Calculated properties

dissociative electron attachment to gas-phase RuF3 yielding RuF2⁻ + F by ωB97M-V//ωB97X-D3(BJ) (remark: not checked against measurements) → 0 K thermochemical threshold energy 1.18 eV